{"compound": "Zn4SeS3", "space_group": "P-43m", "system": "Sn replacing Se, ordered alloy", "method": "r2SCAN meta-GGA", "remark": "the spin is unsure", "Sn local moment for q = 0 (PAW sphere) [Bohr magnetons]": 0.56, "Sn local moment for q = -1 (PAW sphere) [Bohr magnetons]": 0.28}